Crystal & Symmetry & System & Method & Defect PL peak position (HSE06) [eV] & HSE06 classical barrier for carrier capture ΔE$_{b}$ [eV] \\
\hline
wurtzite ZnO & P6$_{3}$mc, no. 186 & cobalt dopant on a zinc site & the study of a defect in HSE06 (in r2SCAN's lattice) & 0.61 & 0.10 \\